First-principles data

full-Heusler LiIrGa$_{2}$ / DFT-r2SCAN / root mean square Fermi velocity: 9.19 10⁵ m/s
rhombohedral Pb$_{2}$Ta$_{3}$S$_{6}$ (R3m) / DFT-r2SCAN / root mean square Fermi velocity: 5.52 10⁵ m/s / r2SCAN Drude plasma frequency averaged in the layer plane: 5.04 eV
Y3Pd2 (R-3) / DFT-r2SCAN / root mean square Fermi velocity: 1.78 10⁵ m/s
hexagonal BaPtP (P-6m2) / DFT-r2SCAN / root mean square Fermi velocity: 6.60 10⁵ m/s / ħω_p,max − ħω_p,min (r²SCAN): 4.46 eV
rhombohedral HfH (R3m) / DFT-r2SCAN / root mean square Fermi velocity: 4.10 10⁵ m/s / ω$_{p}$,mid/ω$_{p}$,min: 3.2
Fe3Si (Pm-3m) / DFT-r2SCAN / root mean square Fermi velocity: 5.34 10⁵ m/s / majority-spin plasma frequency squared minus minority-spin plasma frequency squared: 18.7 eV²
rhombohedral Ca$_{3}$Hg$_{4}$Po (R3m) / DFT-r2SCAN / root mean square Fermi velocity: 5.68 10⁵ m/s / ω$_{p}$,mid/ω$_{p}$,min: 8.5
orthorhombic Y$_{2}$Al (Pnma) / DFT-r2SCAN / root mean square Fermi velocity: 2.72 10⁵ m/s
Fe2PtCu (P4/mmm) / DFT-r2SCAN / root mean square Fermi velocity: 6.34 10⁵ m/s
hexagonal MnRuAs (P-62m) / DFT-r2SCAN / root mean square Fermi velocity: 4.93 10⁵ m/s / majority-spin plasma frequency squared minus minority-spin plasma frequency squared: -3.7 eV²
orthorhombic Ni$_{3}$B (Pnma) / DFT-r2SCAN / root mean square Fermi velocity: 2.56 10⁵ m/s
1T-TaS2 (P-3m1) / DFT-r2SCAN / root mean square Fermi velocity: 5.97 10⁵ m/s / r2SCAN Drude plasma frequency averaged in the layer plane: 5.75 eV
orthorhombic Sc$_{5}$Zr$_{5}$Si$_{6}$ (Amm2) / DFT-r2SCAN / root mean square Fermi velocity: 2.56 10⁵ m/s
B2 ScAl (Pm-3m) / DFT-r2SCAN / root mean square Fermi velocity: 5.25 10⁵ m/s
monoclinic Y$_{2}$WRuB$_{4}$ (P2$_{1}$/m) / DFT-r2SCAN / root mean square Fermi velocity: 2.65 10⁵ m/s
cubic FePd$_{3}$H (Pm-3m) / DFT-r2SCAN / root mean square Fermi velocity: 3.61 10⁵ m/s / majority-spin plasma frequency squared minus minority-spin plasma frequency squared: 0.0 eV²